CGeSi$_{4}$ (Cm, no. 8) was studied in r2SCAN+rVV10 (remark: doubtful: it includes the strain energy of another functional's geometry), where its ΔH$_{f}$ equals 0.2 eV atom⁻¹.
Ti$_{2}$Si$_{2}$TeSe (P4mm, no. 99) (on the lattice of Zr2Si2TeSe) was studied in hybrid DFT (HSE06) (remark: doubtful: a control may not isolate what it is meant to, or may not be quite as described), where its D(E) averaged from about 0.2 eV below to about 0.2 eV above E$_{F}$ equals 0.165 states/eV per atom.
In the lab, Ag2GeS3 (Cmc21) shows a formation enthalpy of -198 kJ/mol (298 K, EMF). Within PET-OMat-S (machine-learned potential), Ag$_{2}$GeS$_{3}$ (Cmc2$_{1}$, no. 36) is found to have a ΔH$_{f}$ of -0.2 eV atom⁻¹.
CaPtGe (P63/mmc) was studied in vdW-DF-cx, where its D(E) averaged from about 0.2 eV below to about 0.2 eV above E$_{F}$ equals 0.558 states/eV per atom.
Within PET-MAD-S 1.6 (machine-learned potential), ScRu$_{2}$GeP (I4mm, no. 107) is found to have a bulk modulus of 154 GPa.
VRu$_{2}$Zn (P4/mmm, no. 123) (-1.5% uniaxial strain along [110], other dimensions held) was studied in hybrid DFT (HSE06), where its D(E) averaged from about 0.2 eV below to about 0.2 eV above E$_{F}$ equals 0.457 states/eV per atom, its average electron speed at the Fermi level equals 4.803 10⁵ m/s, its ΔE vs. the undeformed cell equals 4.089 meV/atom and its tension-positive uniaxial stress equals -6.800 GPa.
Within AM05+SOC, In$_{3}$AlN$_{3}$P (P3m1, no. 156) is found to have a theoretical bandgap of 0.0 eV.
Ni$_{2}$CuIn (I$\bar{4}$m2, no. 119) was studied in hybrid DFT (HSE06) (remark: doubtful: it includes the strain energy of another functional's geometry), where its ΔH$_{f}$ equals 0.0 eV atom⁻¹.